Q: What does harmonic transition-state theory on optB88-vdW//rev-vdW-DF2 give for the reaction cyclo[CCHCHCHCH]* → CHCHCHCHC* on Si-terminated C54-TiSi2(111) (remark: the same calculation in rev-vdW-DF2 missed its lab check on barriers; the surface itself rearranges)?
A: The log₁₀ of the forward rate constant kf (s⁻¹) at 200 °C is -0.8, the log₁₀ of the forward rate constant kf (s⁻¹) at 300 °C is 1.7, the log₁₀ of the forward rate constant kf (s⁻¹) at 400 °C is 3.5 and the log10 of the reverse rate constant in s⁻¹ at 300 °C is -0.5.

Task: estimate the harmonic transition-state theory on optB88-vdW//rev-vdW-DF2 result for the elementary step CH₃NHCCH* → CH₃NCCH* + H* at the Al/Co-terminated (110) surface of CoAl (remark: the same calculation in rev-vdW-DF2 missed its lab check on barriers).
Answer: log₁₀ of the forward rate constant kf (s⁻¹) at 200 °C 5.6, log₁₀ of the forward rate constant kf (s⁻¹) at 300 °C 6.9, log₁₀ of the forward rate constant kf (s⁻¹) at 400 °C 7.8, 300 °C reverse rate constant per site at unit coverages, log10(k/s⁻¹) 5.3 and log10 of the reactive sticking coefficient at 300 °C 0.0

Q: What does harmonic transition-state theory on optB88-vdW//rev-vdW-DF2 give for the reaction BF2* → BF* + F* on Mo(321) (remark: the same calculation in rev-vdW-DF2 missed its lab check on barriers)?
A: The log₁₀ of the forward rate constant kf (s⁻¹) at 200 °C is 11.2, the log₁₀ of the forward rate constant kf (s⁻¹) at 300 °C is 11.4, the log₁₀ of the forward rate constant kf (s⁻¹) at 400 °C is 11.6 and the 300 °C reverse rate constant per site at unit coverages, log10(k/s⁻¹) is 1.4.

Q: What does harmonic transition-state theory on optB88-vdW//rev-vdW-DF2 give for *(CH₃)₃CNH₂ → *(CH₃)₃CNH + *H on Mo₅Si₃(110) (Si-terminated) (remark: the same calculation in rev-vdW-DF2 missed its lab check on barriers)?
A: The log₁₀ of the forward rate constant kf (s⁻¹) at 200 °C is 5.5, the log₁₀ of the forward rate constant kf (s⁻¹) at 300 °C is 6.7, the log₁₀ of the forward rate constant kf (s⁻¹) at 400 °C is 7.6, the 300 °C reverse rate constant per site at unit coverages, log10(k/s⁻¹) is -1.4 and the log10 of the reactive sticking coefficient at 300 °C is -1.6.

Q: What does harmonic transition-state theory on r2SCAN+rVV10//rev-vdW-DF2 give for the reaction RuCp2* + H* → Ru(Cp)* + CpH* on Al-terminated RuAl(100) (remark: the same calculation in rev-vdW-DF2 missed its lab check on barriers; the path may rise further; only an estimate, as no saddle converged)?
A: The base-10 logarithm of the per-site forward rate constant in s⁻¹ at 200 °C and unit coverages is -6.0, the base-10 logarithm of the per-site forward rate constant in s⁻¹ at 300 °C and unit coverages is -3.0, the base-10 logarithm of the per-site forward rate constant in s⁻¹ at 400 °C and unit coverages is -0.9 and the 300 °C reverse rate constant per site at unit coverages, log10(k/s⁻¹) is -16.5.

Task: estimate the harmonic transition-state theory on r2SCAN+rVV10//rev-vdW-DF2 result for the reaction SiCH₃(a) → CH₃(a) + Si(a) on Mo₃Si(110) (Si termination) (remark: the same calculation in rev-vdW-DF2 missed its lab check on barriers).
Answer: log₁₀ of the forward rate constant kf (s⁻¹) at 200 °C 0.3, log₁₀ of the forward rate constant kf (s⁻¹) at 300 °C 2.4, log₁₀ of the forward rate constant kf (s⁻¹) at 400 °C 3.8 and 300 °C reverse rate constant per site at unit coverages, log10(k/s⁻¹) 3.7

Q: What does harmonic transition-state theory on rev-vdW-DF2 give for the dissociation of adsorbed Mo(CO)₂ into adsorbed Mo(CO) and CO on the Si-terminated (112) surface of tetragonal MoSi₂ (remark: this method missed its lab check on barriers)?
A: The log₁₀ of the forward rate constant kf (s⁻¹) at 200 °C is -3.9, the log₁₀ of the forward rate constant kf (s⁻¹) at 300 °C is -1.0, the log₁₀ of the forward rate constant kf (s⁻¹) at 400 °C is 1.0 and the 300 °C reverse rate constant per site at unit coverages, log10(k/s⁻¹) is 9.5.

Q: What does harmonic transition-state theory on RPBE//rev-vdW-DF2 give for *AlH₂Cl → *AlHCl + *H on Al₃Ta(110) (Al-terminated)?
A: The log₁₀ of the forward rate constant kf (s⁻¹) at 200 °C is 6.6, the log₁₀ of the forward rate constant kf (s⁻¹) at 300 °C is 7.9, the log₁₀ of the forward rate constant kf (s⁻¹) at 400 °C is 8.8 and the log10 of the reactive sticking coefficient at 300 °C is 0.0.

Q: What does harmonic transition-state theory on RPBE//rev-vdW-DF2 give for CoF* + * → Co* + F* on Co(0001), with * a surface site?
A: The log₁₀ of the forward rate constant kf (s⁻¹) at 200 °C is 2.6, the log₁₀ of the forward rate constant kf (s⁻¹) at 300 °C is 4.3, the log₁₀ of the forward rate constant kf (s⁻¹) at 400 °C is 5.5 and the 300 °C reverse rate constant per site at unit coverages, log10(k/s⁻¹) is 10.1.

Task: estimate the harmonic transition-state theory on RPBE//rev-vdW-DF2 result for the elementary step SiH₃F* + * → SiH₃* + F* on Ir(211) (remark: the path may rise further; it probably has a faster way to split; only an estimate, as no saddle converged; a reactant or product has no intact minimum; further bonds break past the saddle; the reactant is unbound in this method, so this means little).
Answer: log₁₀ of the forward rate constant kf (s⁻¹) at 200 °C 8.5, log₁₀ of the forward rate constant kf (s⁻¹) at 300 °C 9.0 and log₁₀ of the forward rate constant kf (s⁻¹) at 400 °C 9.4

Q: What does harmonic transition-state theory on r2SCAN+rVV10//rev-vdW-DF2 give for cleavage of CH₂CHC* into CH₂* and CHC* on PtSi(011) terminated by Si (axis convention b < a < c) (remark: the same calculation in rev-vdW-DF2 missed its lab check on barriers)?
A: The log₁₀ of the forward rate constant kf (s⁻¹) at 200 °C is -1.9, the log₁₀ of the forward rate constant kf (s⁻¹) at 300 °C is 1.0, the log₁₀ of the forward rate constant kf (s⁻¹) at 400 °C is 3.0 and the 300 °C reverse rate constant per site at unit coverages, log10(k/s⁻¹) is 5.4.

Task: estimate the harmonic transition-state theory on r2SCAN+rVV10//rev-vdW-DF2 result for the TiCl₄* + AlCl₃* → AlCl₄* + TiCl₃* step on the (110) surface of Al₃Ti with Al termination (remark: the same calculation in rev-vdW-DF2 missed its lab check on barriers; the program warned about an electronic state; close to its periodic image, so may depend on the cell's size; only an estimate, as no saddle converged).
Answer: base-10 logarithm of the per-site forward rate constant in s⁻¹ at 200 °C and unit coverages 0.4, base-10 logarithm of the per-site forward rate constant in s⁻¹ at 300 °C and unit coverages 2.7 and base-10 logarithm of the per-site forward rate constant in s⁻¹ at 400 °C and unit coverages 4.2